{"formula": "K2SnSe3(010) surface", "sg": "P-1, No. 2", "case": "terminated by K over Se", "xc": "r2SCAN+rVV10", "mean in-plane tensile surface stress [N/m]": 0.1}
{"formula": "B2 RhAl(100) surface", "case": "terminated by a half layer of Rh over Al", "xc": "r²SCAN", "mean in-plane tensile surface stress [N/m]": 2.8}
{"formula": "ErPdP(001) surface", "sg": "Pnma, No. 62", "case": "terminated by Pd over P", "xc": "r²SCAN", "mean in-plane tensile surface stress [N/m]": 1.1}
{"formula": "Co3Ga(100) surface", "sg": "Fm-3m, No. 225", "case": "terminated by a half layer of Co over CoGa", "xc": "r²SCAN", "mean in-plane tensile surface stress [N/m]": 1.6}
{"formula": "PdTe5", "sg": "P2/m", "case": "(100) surface, ending in Te over Te and PdTe", "xc": "r2SCAN+rVV10", "mean in-plane tensile surface stress [N/m]": 0.9}
{"formula": "RuZn3", "sg": "I4/mmm", "case": "(101) surface, ending in half a plane of Zn over Zn, Zn and Ru", "xc": "r²SCAN", "mean in-plane tensile surface stress [N/m]": 1.8}
{"formula": "Ba2TiNbO6(111) surface", "sg": "Fm-3m, No. 225", "case": "terminated by a half layer of Ti over BaO3", "xc": "r²SCAN", "mean in-plane tensile surface stress [N/m]": -1.6}
{"formula": "VSb2O5", "sg": "Pnma", "case": "(011) surface, ending in O over Sb, O and VO", "xc": "r2SCAN+U", "mean in-plane tensile surface stress [N/m]": 0.1}
{"formula": "TmCo4B(10-11) surface", "sg": "P6/mmm, No. 191", "case": "terminated by a half layer of Tm over Co", "xc": "r²SCAN", "mean in-plane tensile surface stress [N/m]": 0.9}
{"formula": "La3Y2ScTe6(100) surface", "sg": "C2/m, No. 12", "case": "terminated by LaYTe over Te", "xc": "r2SCAN+rVV10", "mean in-plane tensile surface stress [N/m]": 2.2}
{"formula": "Sr4SnSe5", "sg": "I4", "case": "(130) surface, ending in Sr4SnSe5 over Sr4SnSe5", "xc": "r2SCAN+rVV10", "mean in-plane tensile surface stress [N/m]": 0.7}
{"formula": "CsCl-type ScAu(110) surface", "case": "terminated by ScAu over ScAu", "xc": "r²SCAN", "mean in-plane tensile surface stress [N/m]": 2.1}